## CH3CH/CoSi(100) with mixed Co/Si termination
rev-vdW-DF2 results
remark: this method missed its lab check
formation energy (against CH4(g) and H2(g)): 1.28 eV

## SiH3 on the Ni/Si-terminated (111) facet of NiSi after preadsorption of 1.3 Cp rings per nm², simulation cell of 1.54 nm² in the surface plane
rev-vdW-DF2 results
remark: this method missed its lab check on clean surfaces; the clean surface's cell may differ in width
change in adsorption energy from the clean surface (positive if weaker): -0.04 eV

## isolated slab with 6 metal-atom layers built from bulk ferroelectric Pca21 HfO2 in the (001) orientation, polar axis along c, under +3% biaxial strain, 1 OH⁻ adsorbed on the positive surface and 1 H⁺ on the negative surface per 28 Å² cell
r2SCAN+rVV10 results
remark: not checked against measurements; rough, as the bare film leaves this phase
energy change from the bare film (per pair of charges put on the faces, taking up H2O, negative if favorable): -0.877 eV

## the (10-18)[1-210] symmetric tilt grain boundary in hcp Ru
LAK + Landauer transport results
remark: the same calculation in r2SCAN missed its lab check
specific resistance: 0.691 fΩ m²
mean electron reflection probability: 54.4 %
Landauer conductance per area: 0.7874 ×10¹⁵ S/m²

## CH3CCH adsorbed on Si-terminated IrSi(011) (axes b < a < c)
detailed balance with unit sticking on rev-vdW-DF2 results
remark: this method missed its lab check on binding energies
log10 of the desorption rate constant in s⁻¹ (200 °C): -4.3
log10 of the desorption rate constant in s⁻¹ (300 °C): -0.4
log10 of the desorption rate constant in s⁻¹ (400 °C): 2.3

## SiBr* + * → Br* + Si* on Si-terminated tetragonal MoSi2(112), with * a surface site
harmonic transition-state theory on r2SCAN+rVV10//rev-vdW-DF2 results
remark: the same calculation in rev-vdW-DF2 missed its lab check on barriers
log10 of the backward rate constant in s⁻¹ (300 °C, per site at unit coverages): 4.6

## gaseous InH3(SMe2), name: (dimethyl sulfide)trihydridoindium
binary-encounter-Bethe (BEB) theory on Hartree-Fock orbitals with an ωB97M-V threshold results
remark: not checked against measurements
electron-impact ionization rate coefficient (Maxwellian electrons, kT = 2 eV): 5.2e-16 m³/s
electron-impact ionization rate coefficient (Maxwellian electrons, kT = 3 eV): 3.8e-15 m³/s
electron-impact ionization rate coefficient (Maxwellian electrons, kT = 5 eV): 2.3e-14 m³/s
electron-impact ionization rate coefficient (Maxwellian electrons, kT = 10 eV): 1.1e-13 m³/s

## amorphous In-Ga-Zn oxide (In:Ga:Zn = 1:1:4), O atom (bonded to 1 In, 1 Ga and 1 Zn; 3.20 Å from the defect) at an O vacancy (charge 0; the missing O was bonded to 1 In, 1 Ga and 1 Zn; nearest metals In at 1.9 Å, Zn at 2.0 Å, Ga at 2.0 Å, Zn at 3.2 Å and Zn at 3.3 Å)
r2SCAN results
remark: not checked against measurements; a learned potential made the glass; it may ionize in a larger cell; with the core hole its sign may differ
initial-state O 1s binding-energy shift (relative to its element's mean in the defect-free film): 0.11 eV
initial-state O 1s binding-energy shift (relative to the same atom without the defect): 0.06 eV

## amorphous In-Ga-O with In:Ga = 1:2, O atom (bonded to 2 In and 1 Ga; 3.09 Å from the defect) at an O vacancy (charge 0; the missing O was bonded to 1 In and 2 Ga; nearest metals Ga at 1.6 Å, Ga at 1.8 Å, In at 2.2 Å, Ga at 3.2 Å and Ga at 3.5 Å)
r2SCAN results
remark: such values missed their lab check; a learned potential made the glass
quadrupole coupling C_Q of ¹⁷O: 5.33 MHz
field-gradient asymmetry η: 0.55

## zinc-blende Ge0.5Si0.5, Fe incorporated on the Ge sublattice, modeled as ordered, uncharged defects at 1E20/cm³
r2SCAN + T-matrix and Boltzmann transport results
remark: this method missed its lab check; the real, disordered material conducts heat much less well
reduction of the lattice thermal conductivity at 300 K: 34 %
added thermal resistivity at 300 K: 4.0 m K/kW

## V_O near the a-SiO2/a-InGaZnO4 interface, 2-coordinated site (all Si) in amorphous SiO2, 1.5 Å away from interface 2
HSE06 results
remark: one site in one model; includes a wider rearrangement of the stack; the carrier is trapped on other atoms nearby; a lower state of another sort isn't counted; not converged with the cell's size; this method missed its lab check
effective correlation energy U (charge +1): -1.97 eV

## reaction Mo((CH3)3CN)2* → Mo(CH3C(CH2)(CH3)N)((CH3)3CN)* + H* on Mo(110)
rev-vdW-DF2 results
remark: this method missed its lab check; a ligand is bound by another atom than usual
activation barrier from the adsorbed reactant: 0.64 eV